[r2SCAN+rVV10] β-Si3N4(0001) surface with 6.0 NH2/nm² and 6.0 NH/nm², reaction N-SiH3* + N → N-SiH2* + NH (hydrogen abstraction by a radical; following N-H* + SiH3(NiPr2) → N-SiH3* + HNiPr2; the grafted Si is bonded to one NH of the surface), cell area 1.50 nm²: post-reaction HOMO level of the slab relative to E_vac (any gaseous by-product removed) = -4.30 eV, energy of the slab's lowest unoccupied state relative to the vacuum level after reaction and removal of any gas-phase product = -2.16 eV, change in slab dipole per cell along the outward normal from before to after the step, once any volatile product has left = -0.05 e Å
[HSE06-D3(BJ)//r2SCAN+rVV10 with a ωB97M-V cluster correction] (111) surface of silicon with one H atop every top-layer Si atom, etch step (*Si)GeCl3 + H(g) → *Si• + GeHCl3(g) (H• breaking the last Ge-Si back bond, from the Ge side), 1.15 nm² supercell (remark: not checked against measurements): binding energy of the reactant on the surface before reaction (negative if bound) = 0.04 eV, ΔE_rxn (separated reactants → separated products) = -0.36 eV
[B2GP-PLYP-D3(BJ)//ωB97X-D3(BJ)] the gas-phase dissociative electron attachment e⁻ + SbH2(OMe) → SbH2 + OCH3⁻ (remark: not checked against measurements): 0 K thermochemical limit for the reaction = 1.24 eV
[RPBE + dilute-defect thermodynamics] pentamolybdenum trisilicide (Mo5Si3) (I4/mcm, tetragonal), off-stoichiometric, +0.2 at.% Mo (remark: the same calculation in r2SCAN missed its lab check on diffusion in compounds): effective activation energy of Mo vacancy diffusion along the c axis at 300 °C (formation + migration) = 3.33 eV, effective activation energy of Si vacancy diffusion along the c axis at 300 °C (formation + migration) = 1.54 eV, apparent c-axis diffusion activation energy at 300 °C, Mo antisite–vacancy complex mechanism, formation plus migration = 4.10 eV, apparent c-axis diffusion activation energy at 300 °C, Si antisite–vacancy complex mechanism, formation plus migration = 6.48 eV, effective diffusion activation energy, interstitial Mo, c direction, 300 °C, including formation and migration contributions = 6.16 eV, effective diffusion activation energy, interstitial Si, c direction, 300 °C, including formation and migration contributions = 5.49 eV
[r2SCAN on PBEsol geometries] tantalum carbide (TaC) (Fm-3m, cubic), randomly located tantalum vacancy defects (V_Ta), 5.8 defects per 100 lattice sites, i.e. 12% of the Ta sublattice (remark: some light atoms bonded to each other): N(E_F) = 0.25 states/(eV atom)
[harmonic transition-state theory on rev-vdW-DF2] bond scission of adsorbed NHN that gives NH* and N* on rhodium (111) (remark: this method missed its lab check on barriers): log10 k_fwd (s⁻¹) at 200 °C = 3.0, log10 k_fwd (s⁻¹) at 300 °C = 4.8, log10 k_fwd (s⁻¹) at 400 °C = 6.0, log10 of the reverse reaction rate per site in s⁻¹ at unit coverages and 300 °C = -7.9
[DFT-PBEsol] hydroxylated monoclinic HfO2(-111) slab carrying 2.3 bridging and 2.3 terminal OH groups per square nanometer, band of the bend of OH bonded to two Hf (the 4th highest in wavenumber of 4 such; one mode per cell) at the reacting site after the step O-H* + SiMe3(NMe2) → O-SiMe3* + HNMe2, 1.3 nm² surface cell (remark: not checked against measurements; the product may have lower forms): infrared intensity per cell for polarization perpendicular to the surface = 27 km/mol
[ωB97M-V/SMD//B3LYP-D4 with no outer waters] the aqueous conversion of [B(HO2)2(OH)2]⁻ (tetrahedral, singlet, ligand bound by 2 O, protonated at O ×2) to [B(HO2)(O2)(OH)]⁻ (tetrahedral, singlet, ligand bound by 3 O, protonated at O), balanced by liquid water; ligand, in any protonation state: peroxide (remark: not checked against measurements): standard Gibbs energy difference (products − reactants) at 25 °C = 21.9 kJ mol⁻¹
[HSE06-D3(BJ)//r2SCAN+rVV10] amorphous SiO2 surface bearing 4.1 OH groups per nm², reaction O-H* + Mo(cht)(CO)3 → O-Mo(CO)3(cht·H)* (Mo(cht)(CO)3 = tricarbonyl(cycloheptatriene)molybdenum) at a full inhibitor layer of acetic acid (bound by AcOH + OH* → C2H3O2* + H2O; 3.4 per nm²), surface cell area 1.45 nm² (remark: not checked against measurements; one patch of a glass that a learned potential made; the slab has a lower form): E_TS relative to the separated reactants = 1.42 eV, E_TS − E_IS, with the adsorbed state as initial state (IS) = 2.19 eV, TS energy on the inhibited surface relative to that on the uninhibited surface, each at its best site = 1.44 eV, reaction energy from the separated reactants to the adsorbed products = 0.96 eV
[LC-ωPBE-D3(BJ)/SMD//B3LYP-D4] solution reaction HF + B(OH)2(OB(OH)2) → BF(OH)2 + B(OH)3 (solvent: water), 1 M undissociated species in pure water, implicit solvent only (remark: ωB97M-V favors borates' fluorination far too much, to judge by measurements; the continuum hydrates HF too weakly): G(products) − G(reactants) at 25 °C = -33.2 kJ mol⁻¹
[DFT-PBEsol] non-polar Pbcn phase of HfO2 with 3.12% of the cations replaced by Sc and 3.12% by Ta, fully relaxed, single Hf30ScTaO64 SQS (remark: not checked against measurements): energy relative to the polar o-phase (Pca2_1) = 56.2 meV per formula unit
[hybrid DFT (HSE06)] F interstitial in amorphous In-Ga-Zn-O (In:Ga:Zn = 3:1:1), site of a threefold-coordinated fluoride anion at charge -1, F–In distances of 2.23, 2.35 and 2.53 Å, Fermi energy at the conduction band edge, with respect to ½F2 (remark: a learned potential made the glass; not checked against measurements; one site in one model): energy of formation for charge state -1 = -2.96 eV
[ωB97X-D3(BJ)] gaseous CoCl2(py)⁻, triplet, anion of: dichloro(pyridine)cobalt: Co–Cl interatomic distance (central atom to ligand) = 2.272 Å, Co–N interatomic distance = 2.104 Å, θ_Cl-Co-Cl = 157 deg, angle between the Co–Cl and Co–N bonds = 101 deg
[harmonic transition-state theory on r2SCAN+rVV10//rev-vdW-DF2] CHCO* dissociation into CH* and CO* on Ru(10-11) (remark: the same calculation in rev-vdW-DF2 missed its lab check on barriers): log10 k_fwd (s⁻¹) at 200 °C = 8.0, log10 k_fwd (s⁻¹) at 300 °C = 9.0, log10 k_fwd (s⁻¹) at 400 °C = 9.6, log10 of the reverse reaction rate per site in s⁻¹ at unit coverages and 300 °C = -3.0
[harmonic transition-state theory on optB88-vdW//rev-vdW-DF2] reaction SiN* → N* + Si* on Si-terminated MnP-type RhSi(011) (axes b < a < c) (remark: the same calculation in rev-vdW-DF2 missed its lab check on barriers): log10 k_fwd (s⁻¹) at 200 °C = -0.2, log10 k_fwd (s⁻¹) at 300 °C = 2.1, log10 k_fwd (s⁻¹) at 400 °C = 3.7, log10 of the reverse reaction rate per site in s⁻¹ at unit coverages and 300 °C = 8.7
[a collision-limit estimate on ωB97M-V//PBE0-D3(BJ)] gas-phase reaction SiMe3I → SiMe2I + Me (remark: not checked against measurements): log₁₀ of the upper-bound high-pressure-limit rate coefficient in s⁻¹ at 200 °C = -23.8, log₁₀ of the upper-bound high-pressure-limit rate coefficient in s⁻¹ at 300 °C = -16.4, log₁₀ of the upper-bound high-pressure-limit rate coefficient in s⁻¹ at 400 °C = -11.1
[ωB97M-V//ωB97X-D3(BJ)] gaseous Bi(OtBu)⁻, anion of: (tert-butoxo)bismuth: spin multiplicity of the ground state = 2
[DFT (r2SCAN)] low-density amorphous structure of InGaZnO4 at 4.75 grams per cubic centimetre, O atom (bonded to 2 Ga and 1 Zn at 1.85 to 2.22 Å), defect-free quenched configuration #5 (remark: such values missed their lab check; a learned potential made the glass): nuclear quadrupole coupling constant C_Q of ¹⁷O = 6.01 MHz, asymmetry parameter of the nuclear quadrupole interaction = 0.14
[HSE06 (partly with r2SCAN force constants) + T-matrix and Boltzmann transport] aluminum nitride (AlN), titanium-for-aluminum substitution (TiAl), [defect] = 1×10²⁰ cm⁻³, q = +1, ignoring scattering from mobile carriers (remark: the same calculation in r2SCAN missed its lab check on dopants that give free carriers; the defect's scattering is probably a little low): mode-averaged phonon-defect scattering rate at 2 THz with only the interatomic force constants (IFCs) perturbed = 0.14 ns⁻¹, mode-averaged phonon-defect scattering rate at 3 THz with only the interatomic force constants (IFCs) perturbed = 0.67 ns⁻¹, mode-averaged phonon-defect scattering rate at 4 THz with only the interatomic force constants (IFCs) perturbed = 1.9 ns⁻¹, mode-averaged phonon-defect scattering rate at 6 THz with only the interatomic force constants (IFCs) perturbed = 9.5 ns⁻¹, mode-averaged phonon-defect scattering rate at 8 THz with only the interatomic force constants (IFCs) perturbed = 25 ns⁻¹, mode-averaged phonon-defect scattering rate at 12 THz with only the interatomic force constants (IFCs) perturbed = 18 ns⁻¹
[rev-vdW-DF2] adsorbate-free α-Al2O3(0001), ordered monolayer of the carboxylic acid C12H24O2 (R-COOH → RCOO* + H*, R = undecyl, H* on a surface anion), Γ = 3.41 molecules nm⁻², 2/cell: tail gauche bond count = 0 per cell, ⟨N_bonds⟩ (molecule–surface) = 1.5 per molecule, average length of the bonds between the molecule's oxygen and surface aluminum = 1.84 Å
[RPBE ΔSCF on r2SCAN+rVV10 geometries] bare Pnma-NiSi(010) (shortest cell edge along b), Si atom (bonded to 3 H, and to 2 Ni and Si of the surface) of intact adsorbed SiH3, adsorption density 0.89 nm⁻² (remark: not checked against measurements; the thin slab distorts; the surface is metastable, as it has a lower form; at best metastable, as a reacted form is lower): ΔBE(Si 2p3/2) vs. Si bonded to 4 H in gas-phase SiH4, after adding the work function Φ of the adsorbate-free surface = -2.41 eV
[ωB97M-V/SMD//B3LYP-D4] wet chemical oxidation of the Si-Ge bond in SiGe (cluster model SiH(OH)2-GeH3) by aqueous H2O2, reactants plus 3 explicit H2O, etchant conc. 1 M, multistep oxidative route (remark: this method missed its lab check; ωB97M-V's barriers for Ge and SiGe are far above those from measured etch rates): largest free energy barrier at 25 °C measured from the reactants or any preceding minimum = 95.0 kJ mol⁻¹, log10 of the Eyring rate constant per bond (s⁻¹) at 25 °C and 1 M etchant = -3.9, log10 k_Eyring (second order, per bond, k in L mol⁻¹ s⁻¹, dilute limit, 25 °C) = -3.9
[hybrid DFT (HSE06)] HfZrO4 (Pc), C on O's site next to N on O's site, an ordered alloy, in its lowest form at each charge (remark: not checked against measurements): ΔE_f (q = +1, E_F = E_VBM) at a hydrostatic volume change ΔV/V_0 = -1.5% = 114 meV, ΔE_f (q = +1, E_F = E_VBM) at a hydrostatic volume change ΔV/V_0 = +1.5% = -126 meV, ΔE_form (-2% biaxial strain, (001) plane, q = +1, E_F at VBM) = 596 meV, ΔE_form (+2% biaxial strain, (001) plane, q = +1, E_F at VBM) = -618 meV, ΔE^f (q = +1, E_F = E_v, σ ∥ [100], ε = -1%) = 132 meV, ΔE^f (q = +1, E_F = E_v, σ ∥ [100], ε = +1%) = -136 meV
[harmonic transition-state theory on r2SCAN+rVV10//rev-vdW-DF2] *SiH3OCH(CH2N(CH3)2)(CH3) dissociation to *dmap + *SiH3 on the Si termination of NiSi2(111), dmap: 1-dimethylamino-2-propoxide (remark: the same calculation in rev-vdW-DF2 missed its lab check on barriers; it probably has a faster way to split): log10 k_fwd (s⁻¹) at 200 °C = 6.8, log10 k_fwd (s⁻¹) at 300 °C = 7.6, log10 k_fwd (s⁻¹) at 400 °C = 8.2, log10 of the reverse reaction rate per site in s⁻¹ at unit coverages and 300 °C = -2.8, base-10 logarithm of the reactive sticking coefficient at 300 °C = -2.4
[rev-vdW-DF2] CF3CCHC(CF3)O adsorbed on Al-terminated θ-CuAl2(001) (remark: the surface itself rearranges; some starts fell apart, so it may be short-lived): Bader charge on the adsorbate (net) = -2.58 e, ΔWF on adsorption, 1.83 nm² per adsorbate = 0.44 eV, highest harmonic vibrational frequency of the adsorbate = 3028 cm-1
[DFT (LDA)] Gd-doped wurtzite AlN with Gd on 8.33% of cation sites, fully relaxed, single Al44Gd4N48 SQS (remark: the same calculation in r2SCAN+rVV10 missed its lab check): basal-plane high-frequency permittivity ε_∞,11, 3 ∥ c = 4.84, out-of-plane optical dielectric constant (parallel to c) = 5.02
[rev-vdW-DF2] the reaction MoO2Cl2* → MoOCl2* + O* on Mo(110) precovered with 8.0 Cl per nm², 1.12 nm² cell (remark: this method missed its lab check on clean surfaces' barriers; the layer rearranges into a higher form than its reference, and a lower one may exist; the saddle has no imaginary mode on a rigid slab): E_TS − E_IS, with the adsorbed reactant as initial state = 0.78 eV
[DFT (r2SCAN)] Σ3 (55-1)/(117)[1-10] asymmetric tilt grain boundary in rock-salt ZrN (remark: may include another fault beside the boundary; a lower structure may exist): minimum N-N distance = 2.78 Å, smallest distance between an nitrogen atom and any zirconium atom = 2.15 Å, minimum Zr-Zr distance = 3.05 Å
[DFT-PBEsol] La-doped wurtzite Al0.75Sc0.25N with La on 2.08% of cation sites, cell relaxed to zero stress, single Al35Sc12LaN48 SQS, all units switched together via the layered hexagonal phase (remark: the same calculation in r2SCAN+rVV10 missed its lab check; real films switch at far lower fields): intrinsic coercive field for forward switching, from the steepest slope of the energy path = 14.9 MV/cm, intrinsic coercive field from max. dE/dP along the path, backward switching = 14.0 MV/cm
[rev-vdW-DF2] breakup of surface-bound SiHOC(CH3)(CHC(CH3)(O)) into surface-bound acac and SiH fragments on the IrSi(011) slab terminated by silicon (bulk cell edges b < a < c), acac: acetylacetonate (remark: not checked against measurements): reaction energy for separately adsorbed reactants and products = 0.78 eV
[transition-state theory with Eckart tunneling on r2SCAN-D4//ωB97X-D3(BJ)] gas-phase reaction MoOCl4 + SiH3OH → MoO(OSiH3)Cl3 + HCl, second reactant: a molecular model of a lone silanol, in its smallest model; surface modeled: silica (remark: not checked against measurements): log₁₀[k_∞(100 °C)/(cm³ molec⁻¹ s⁻¹)] = -15.6, log₁₀[k_∞(200 °C)/(cm³ molec⁻¹ s⁻¹)] = -15.4, log₁₀[k_∞(300 °C)/(cm³ molec⁻¹ s⁻¹)] = -15.3, log₁₀[k_∞(400 °C)/(cm³ molec⁻¹ s⁻¹)] = -15.1
[DFT (r2SCAN)] amorphous Ta4N (remark: not checked against measurements; a learned potential made the glass): density = 15.50 g/cm³, rough bulk modulus = 220 GPa